Simulation summary

4H-SiC, Mg dopant on a Si site adjacent to a vanadium dopant on a Si site, 4H polytype, charge +1, spin 1, on the hexagonal site of Si and the quasi-cubic site of Si, about Cs symmetry, nucleus: Si with 4 C at 1.86 to 1.89 Å, 1.86 Å from the atom with the most spin, mean of 2 alike
functional: PBEsol on HSE06 geometries
remark: the isotropic part lacks core polarization
²⁹Si a_iso: 6.86 MHz
anisotropic part b of the silicon-29 hyperfine interaction (where A∥ = a + 2b): -0.57 MHz